According to r²SCAN on HSE06 geometries, the H_i–Mg_Al pair in α-Al2O3 (charge -1, spin 1/2, about C3 symmetry, nucleus: Al with 6 O at 1.86 to 1.98 Å, 2.77 Å from the atom with the most spin, mean of 3 alike) (remark: this charge is never the stable one; the isotropic part lacks core polarization) has an isotropic ²⁷Al hyperfine coupling a of -2.77 MHz and an axial ²⁷Al hyperfine coupling b (A∥ = a + 2b) of 0.71 MHz.